formula, symmetry, system, functional, lowest optical phonon at the zone centre (negative if imaginary) [cm⁻¹]
As2 S3, "C2/m, no. 12", at the lattice parameters of As2Se3, r2SCAN+rVV10, -73.65
wurtzite CdTe, -, +0.5% uniaxial deformation along [1-100], PET-OMat-S+D3(BJ) (machine-learned potential), 25.07
Co2 Fe1 Pd1, "P4/mmm, no. 123", -, EAM (force field), 157.5
TaS2, -, sheet, r2SCAN, 225.0